DFT results

Compound & Symmetry & Method & Result \\
\hline
CaGaSiSr & No. 38 & r²SCAN & Sr 4d contribution to N(E$_{F}$) in states per eV per Sr atom 0.27; Ca 3d contribution to N(E$_{F}$) in states per eV per Ca atom 0.30; Ga 4s contribution to N(E$_{F}$) in states per eV per Ga atom 0.011; Ga 4p contribution to N(E$_{F}$) in states per eV per Ga atom 0.41; Si 3p contribution to N(E$_{F}$) in states per eV per Si atom 0.20 \\
Al$_{2}$Ge$_{3}$Sr$_{3}$ & No. 63 & r²SCAN & Sr 4d contribution to N(E$_{F}$) in states per eV per Sr atom 0.086; Al 3p contribution to N(E$_{F}$) in states per eV per Al atom 0.030; Ge 4s contribution to N(E$_{F}$) in states per eV per Ge atom 0.005; Ge 4p contribution to N(E$_{F}$) in states per eV per Ge atom 0.095 \\
AuCu$_{4}$Y$_{5}$ & No. 123 & r²SCAN & Y 4d contribution to N(E$_{F}$) in states per eV per Y atom 0.68; Cu 3d contribution to N(E$_{F}$) in states per eV per Cu atom 0.092; Au 5d contribution to N(E$_{F}$) in states per eV per Au atom 0.071 \\
HfLaN$_{3}$Nb & No. 11 & r²SCAN & La 5d contribution to N(E$_{F}$) in states per eV per La atom 0.19; La 4f contribution to N(E$_{F}$) in states per eV per La atom 0.083; Hf 5d contribution to N(E$_{F}$) in states per eV per Hf atom 0.29; Nb 4d contribution to N(E$_{F}$) in states per eV per Nb atom 0.89; N 2p contribution to N(E$_{F}$) in states per eV per N atom 0.11 \\
Ni$_{2}$PdSi & No. 63 & r²SCAN & Ni 3d contribution to N(E$_{F}$) in states per eV per Ni atom 0.61; Pd 4d contribution to N(E$_{F}$) in states per eV per Pd atom 0.24; Si 3p contribution to N(E$_{F}$) in states per eV per Si atom 0.29 \\
Tl3AgMn2Se6 & C2/m & r²SCAN & Tl 6s contribution to N(E$_{F}$) in states per eV per Tl atom 0.14; Tl 6p contribution to N(E$_{F}$) in states per eV per Tl atom 0.12; Ag 4d contribution to N(E$_{F}$) in states per eV per Ag atom 0.33; Mn 3d contribution to N(E$_{F}$) in states per eV per Mn atom 0.34; Se 4p contribution to N(E$_{F}$) in states per eV per Se atom 0.56 \\
AgAl$_{3}$La$_{2}$Zn$_{4}$ & No. 115 & r²SCAN & La 5d contribution to N(E$_{F}$) in states per eV per La atom 0.84; La 4f contribution to N(E$_{F}$) in states per eV per La atom 0.073; Ag 4d contribution to N(E$_{F}$) in states per eV per Ag atom 0.057; Zn 3d contribution to N(E$_{F}$) in states per eV per Zn atom 0.011; Al 3p contribution to N(E$_{F}$) in states per eV per Al atom 0.35 \\
MoNiPt$_{6}$ & No. 12 & r²SCAN & Mo 4d contribution to N(E$_{F}$) in states per eV per Mo atom 0.99; Ni 3d contribution to N(E$_{F}$) in states per eV per Ni atom 1.03; Pt 5d contribution to N(E$_{F}$) in states per eV per Pt atom 0.63 \\
Ag$_{5}$NbPd$_{6}$ & No. 65 & r²SCAN & Nb 4d contribution to N(E$_{F}$) in states per eV per Nb atom 0.94; Pd 4d contribution to N(E$_{F}$) in states per eV per Pd atom 0.19; Ag 4d contribution to N(E$_{F}$) in states per eV per Ag atom 0.049 \\
La3AlGe & C2/m & r²SCAN & La 5d contribution to N(E$_{F}$) in states per eV per La atom 0.59; La 4f contribution to N(E$_{F}$) in states per eV per La atom 0.056; Al 3p contribution to N(E$_{F}$) in states per eV per Al atom 0.19; Ge 4s contribution to N(E$_{F}$) in states per eV per Ge atom 0.009; Ge 4p contribution to N(E$_{F}$) in states per eV per Ge atom 0.16 \\
Ba2SrGa2Sn2 & Immm & r²SCAN & Ba 5d contribution to N(E$_{F}$) in states per eV per Ba atom 0.41; Sr 4d contribution to N(E$_{F}$) in states per eV per Sr atom 0.36; Ga 4s contribution to N(E$_{F}$) in states per eV per Ga atom 0.036; Ga 4p contribution to N(E$_{F}$) in states per eV per Ga atom 0.19; Sn 5s contribution to N(E$_{F}$) in states per eV per Sn atom 0.004; Sn 5p contribution to N(E$_{F}$) in states per eV per Sn atom 0.12 \\
IrSnTa$_{6}$ & No. 200 & r²SCAN & Ta 5d contribution to N(E$_{F}$) in states per eV per Ta atom 0.90; Ir 5d contribution to N(E$_{F}$) in states per eV per Ir atom 0.37; Sn 5s contribution to N(E$_{F}$) in states per eV per Sn atom 0.043; Sn 5p contribution to N(E$_{F}$) in states per eV per Sn atom 0.18 \\
Ba$_{3}$Cu$_{2}$Ga$_{2}$ & No. 12 & r²SCAN & Ba 5d contribution to N(E$_{F}$) in states per eV per Ba atom 0.58; Cu 3d contribution to N(E$_{F}$) in states per eV per Cu atom 0.081; Ga 4s contribution to N(E$_{F}$) in states per eV per Ga atom 0.042; Ga 4p contribution to N(E$_{F}$) in states per eV per Ga atom 0.89 \\
Cu$_{2}$GeS$_{3}$ & No. 157 & r²SCAN & Cu 3d contribution to N(E$_{F}$) in states per eV per Cu atom 0.24; Ge 4s contribution to N(E$_{F}$) in states per eV per Ge atom 0.22; Ge 4p contribution to N(E$_{F}$) in states per eV per Ge atom 0.14; S 3p contribution to N(E$_{F}$) in states per eV per S atom 0.29 \\
CoInSn$_{2}$Te & No. 123 & r2SCAN+rVV10 & Co 3d contribution to N(E$_{F}$) in states per eV per Co atom 0.29; In 5s contribution to N(E$_{F}$) in states per eV per In atom 0.012; In 5p contribution to N(E$_{F}$) in states per eV per In atom 0.057; Sn 5s contribution to N(E$_{F}$) in states per eV per Sn atom 0.031; Sn 5p contribution to N(E$_{F}$) in states per eV per Sn atom 0.045; Te 5s contribution to N(E$_{F}$) in states per eV per Te atom 0.004 \\
Ru5ZnAl6 & Immm & r²SCAN & Ru 4d contribution to N(E$_{F}$) in states per eV per Ru atom 0.34; Zn 3d contribution to N(E$_{F}$) in states per eV per Zn atom 0.008; Al 3p contribution to N(E$_{F}$) in states per eV per Al atom 0.11 \\
Ag3Zn2Al3 & P-1 & r²SCAN & Ag 4d contribution to N(E$_{F}$) in states per eV per Ag atom 0.054; Zn 3d contribution to N(E$_{F}$) in states per eV per Zn atom 0.009; Al 3p contribution to N(E$_{F}$) in states per eV per Al atom 0.27 \\
Au$_{2}$NiSc$_{3}$Zn$_{3}$ & No. 189 & r²SCAN & Sc 3d contribution to N(E$_{F}$) in states per eV per Sc atom 1.08; Ni 3d contribution to N(E$_{F}$) in states per eV per Ni atom 0.55; Au 5d contribution to N(E$_{F}$) in states per eV per Au atom 0.066; Zn 3d contribution to N(E$_{F}$) in states per eV per Zn atom 0.011 \\
CrRu$_{3}$Ta$_{4}$ & No. 123 & r²SCAN & Ta 5d contribution to N(E$_{F}$) in states per eV per Ta atom 0.71; Cr 3d contribution to N(E$_{F}$) in states per eV per Cr atom 0.29; Ru 4d contribution to N(E$_{F}$) in states per eV per Ru atom 0.75 \\
Au$_{4}$Cu$_{5}$Ta & No. 123 & r²SCAN & Ta 5d contribution to N(E$_{F}$) in states per eV per Ta atom 1.23; Cu 3d contribution to N(E$_{F}$) in states per eV per Cu atom 0.12; Au 5d contribution to N(E$_{F}$) in states per eV per Au atom 0.075 \\
HfTiZn3 & Cmcm & r²SCAN & Hf 5d contribution to N(E$_{F}$) in states per eV per Hf atom 1.32; Ti 3d contribution to N(E$_{F}$) in states per eV per Ti atom 1.13; Zn 3d contribution to N(E$_{F}$) in states per eV per Zn atom 0.021 \\
GeScSe & No. 129 & r²SCAN & Sc 3d contribution to N(E$_{F}$) in states per eV per Sc atom 0.44; Ge 4s contribution to N(E$_{F}$) in states per eV per Ge atom 0.038; Ge 4p contribution to N(E$_{F}$) in states per eV per Ge atom 0.42; Se 4p contribution to N(E$_{F}$) in states per eV per Se atom 0.12 \\
GaLaSi & No. 156 & r²SCAN & La 5d contribution to N(E$_{F}$) in states per eV per La atom 0.26; La 4f contribution to N(E$_{F}$) in states per eV per La atom 0.10; Ga 4s contribution to N(E$_{F}$) in states per eV per Ga atom 0.040; Ga 4p contribution to N(E$_{F}$) in states per eV per Ga atom 0.13; Si 3p contribution to N(E$_{F}$) in states per eV per Si atom 0.11 \\
In$_{12}$Mg$_{5}$Sn$_{2}$ & No. 12 & r²SCAN & In 5s contribution to N(E$_{F}$) in states per eV per In atom 0.13; In 5p contribution to N(E$_{F}$) in states per eV per In atom 0.34; Sn 5s contribution to N(E$_{F}$) in states per eV per Sn atom 0.079; Sn 5p contribution to N(E$_{F}$) in states per eV per Sn atom 0.44 \\